{"compound": "the reaction CH3C(CH)NCCHN* → CH3C(C)NCCHN* + H* on Al/Co-terminated CoAl(110)", "method": "RPBE//rev-vdW-DF2", "remark": "not checked against measurements", "reaction energy at infinite separation of the adsorbed species [eV]": -0.43}
{"compound": "F–Cd pair (neutral atoms, isolated)", "system": "vs. Ecm, classical scattering on the repulsive part of V(r), lowest state found", "method": "scalar-relativistic r2SCAN", "remark": "not checked against measurements", "σMT(E = 100 eV) [Å²]": 3.11, "σMT(E = 300 eV) [Å²]": 1.83, "σMT(E = 1000 eV) [Å²]": 0.917, "σMT(E = 3000 eV) [Å²]": 0.425}